Compound & System & Theory & Result \\
\hline
gaseous ZrF4(SMe2) & name: (dimethyl sulfide)tetrafluorozirconium & ωB97M-V//ωB97X-D3(BJ) & S 3p weight in the excess-electron MO of the fragmented anion 75 %; C 2p weight in the excess-electron MO of the fragmented anion 16 %; H 1s weight in the excess-electron MO of the fragmented anion 4 %; r$_{rms}$ of the excess-electron orbital (fragmented anion) 1.9 Å \\
gaseous BBr3(SMe2) & name: tribromo(dimethyl sulfide)boron & ωB97M-V//ωB97X-D3(BJ) & S 3p weight in the excess-electron MO of the fragmented anion 79 %; Br 4p weight in the excess-electron MO of the fragmented anion 14 %; H 1s weight in the excess-electron MO of the fragmented anion 4 %; r$_{rms}$ of the excess-electron orbital (fragmented anion) 1.8 Å \\